First-principles data

Task: estimate the DFT-PBEsol result for Ni2SeTeY7 [Imm2].
Answer: calculated energy band gap 0.0 eV